{"formula": "isolated neutral H–N atom pair", "case": "lowest electronic state found", "xc": "scalar-relativistic r2SCAN", "energy gap between the two lowest electronic configurations found at 0.05 Å [eV]": 0.56}
{"formula": "isolated neutral H–W atom pair", "case": "lowest electronic state found", "xc": "scalar-relativistic r2SCAN", "energy gap between the two lowest electronic configurations found at 0.07 Å [eV]": 0.98, "energy gap between the two lowest electronic configurations found at 0.1 Å [eV]": 0.98, "energy gap between the two lowest electronic configurations found at 0.125 Å [eV]": 1, "energy gap between the two lowest electronic configurations found at 0.4 Å [eV]": 0.85, "energy gap between the two lowest electronic configurations found at 0.45 Å [eV]": 0.58, "energy gap between the two lowest electronic configurations found at 0.5 Å [eV]": 0.44}
{"formula": "an isolated pair of neutral Mn and Hf atoms", "case": "lowest electronic state found", "xc": "scalar-relativistic r2SCAN", "energy gap between the two lowest electronic configurations found at 0.3 Å [eV]": 0.54, "energy gap between the two lowest electronic configurations found at 0.35 Å [eV]": 0.92, "energy gap between the two lowest electronic configurations found at 0.4 Å [eV]": 0.37, "energy gap between the two lowest electronic configurations found at 0.45 Å [eV]": 0.37, "energy gap between the two lowest electronic configurations found at 0.5 Å [eV]": 0.43, "energy gap between the two lowest electronic configurations found at 0.6 Å [eV]": 0.48}
{"formula": "isolated neutral Mg–Hf atom pair", "case": "lowest electronic state found", "xc": "scalar-relativistic r2SCAN", "energy gap between the two lowest electronic configurations found at 1.3 Å [eV]": 0.27, "energy gap between the two lowest electronic configurations found at 1.4 Å [eV]": 0.01, "energy gap between the two lowest electronic configurations found at 1.5 Å [eV]": 0.05, "energy gap between the two lowest electronic configurations found at 1.6 Å [eV]": 0.11, "energy gap between the two lowest electronic configurations found at 1.8 Å [eV]": 0.04, "energy gap between the two lowest electronic configurations found at 2 Å [eV]": 0.22}
{"formula": "isolated neutral S–Ge atom pair", "case": "lowest electronic state found", "xc": "scalar-relativistic r2SCAN", "energy gap between the two lowest electronic configurations found at 0.3 Å [eV]": 0.44, "energy gap between the two lowest electronic configurations found at 0.35 Å [eV]": 0.68, "energy gap between the two lowest electronic configurations found at 0.6 Å [eV]": 0.27}
{"formula": "isolated neutral Fe–Rb atom pair", "case": "lowest electronic state found", "xc": "scalar-relativistic r2SCAN", "energy gap between the two lowest electronic configurations found at 0.35 Å [eV]": 0.47, "energy gap between the two lowest electronic configurations found at 0.4 Å [eV]": 0.70, "energy gap between the two lowest electronic configurations found at 0.5 Å [eV]": 0.65, "energy gap between the two lowest electronic configurations found at 1 Å [eV]": 0.37, "energy gap between the two lowest electronic configurations found at 1.1 Å [eV]": 0.11, "energy gap between the two lowest electronic configurations found at 1.2 Å [eV]": 0.44}
{"formula": "an isolated pair of neutral Na and Sr atoms", "case": "lowest electronic state found", "xc": "scalar-relativistic r2SCAN", "energy gap between the two lowest electronic configurations found at 3 Å [eV]": 0.42, "energy gap between the two lowest electronic configurations found at 3.25 Å [eV]": 0.60, "energy gap between the two lowest electronic configurations found at 3.5 Å [eV]": 0.75}
{"formula": "isolated neutral P–Nb atom pair", "case": "lowest electronic state found", "xc": "scalar-relativistic r2SCAN", "energy gap between the two lowest electronic configurations found at 1.8 Å [eV]": 0.24, "energy gap between the two lowest electronic configurations found at 2 Å [eV]": 0.27}
{"formula": "isolated neutral La–Bi atom pair", "case": "lowest electronic state found", "xc": "scalar-relativistic r2SCAN", "energy gap between the two lowest electronic configurations found at 0.9 Å [eV]": 0.12, "energy gap between the two lowest electronic configurations found at 1 Å [eV]": 0.69, "energy gap between the two lowest electronic configurations found at 1.2 Å [eV]": 0.02, "energy gap between the two lowest electronic configurations found at 1.3 Å [eV]": 0.37, "energy gap between the two lowest electronic configurations found at 1.4 Å [eV]": 0.38, "energy gap between the two lowest electronic configurations found at 1.5 Å [eV]": 0.15}
{"formula": "isolated neutral H–Ti atom pair", "case": "lowest electronic state found", "xc": "scalar-relativistic r2SCAN", "energy gap between the two lowest electronic configurations found at 0.7 Å [eV]": 0.01, "energy gap between the two lowest electronic configurations found at 0.8 Å [eV]": 0.01, "energy gap between the two lowest electronic configurations found at 0.9 Å [eV]": 0.02, "energy gap between the two lowest electronic configurations found at 1 Å [eV]": 0.07, "energy gap between the two lowest electronic configurations found at 1.1 Å [eV]": 0.07, "energy gap between the two lowest electronic configurations found at 1.2 Å [eV]": 0.06}
{"formula": "isolated neutral Ne–Rh atom pair", "case": "lowest electronic state found", "xc": "scalar-relativistic r2SCAN", "energy gap between the two lowest electronic configurations found at 1.4 Å [eV]": 0.11, "energy gap between the two lowest electronic configurations found at 1.5 Å [eV]": 0.01, "energy gap between the two lowest electronic configurations found at 1.6 Å [eV]": 0.12, "energy gap between the two lowest electronic configurations found at 1.8 Å [eV]": 0.24, "energy gap between the two lowest electronic configurations found at 2 Å [eV]": 0.05, "energy gap between the two lowest electronic configurations found at 2.2 Å [eV]": 0.15}
{"formula": "isolated neutral Fe–Tl atom pair", "case": "lowest electronic state found", "xc": "scalar-relativistic r2SCAN", "energy gap between the two lowest electronic configurations found at 1.3 Å [eV]": 0.20, "energy gap between the two lowest electronic configurations found at 1.4 Å [eV]": 0.38, "energy gap between the two lowest electronic configurations found at 1.5 Å [eV]": 0.11, "energy gap between the two lowest electronic configurations found at 1.6 Å [eV]": 0.10, "energy gap between the two lowest electronic configurations found at 1.8 Å [eV]": 0.09, "energy gap between the two lowest electronic configurations found at 2 Å [eV]": 0.37}